At the PBEsol level, CdHgTe₂ (11-20) in P3m1 (6.9 Å film) shows a surface energy σ of 0.20 J/m2.